[DFT (PBEsol)] Fe2CoPdNi4 (space group P4/mmm): volume = 11.2 Å^3/atom
[GFN1-xTB (tight binding)] AlB4N5 (space group I-4m2), (100) biaxial strain, ε = -1%: volume = 6.8 Å^3/atom
[DFT (PBEsol)] Bi4Cu3Mg3 (space group P-43m): volume = 26.1 Å^3/atom
[r2SCAN+rVV10] HfPt2Se3Te3 (space group P3m1): volume = 24.6 Å^3/atom
[r2SCAN meta-GGA] CsB3S5 (space group P1), +3% strain applied along the [100] axis: volume = 24.0 Å^3/atom
[r2SCAN meta-GGA] YbTlS2 (space group P63/mmc): volume = 25.1 Å^3/atom
[r2SCAN meta-GGA] Al2PtRu2IrMn2 (space group P-4m2): volume = 13.6 Å^3/atom
[r2SCAN meta-GGA] GaSb2Se (space group C2/m): volume = 32.7 Å^3/atom
[PET-MAD-S 1.6 (machine-learned potential)] Pb5SnSe5Te (space group P3m1): volume = 30.2 Å^3/atom
[DFT (PBEsol)] Cs2InBiBr6 (space group Fm-3m), +2% biaxial strain in the (001) plane: volume = 41.0 Å^3/atom
[PET-OMat-S (machine-learned potential)] Mn2EuLaO6 (space group P4/mmm): volume = 11.9 Å^3/atom
[AM05] TiCdCu2Te4 (space group I-42m): volume = 28.8 Å^3/atom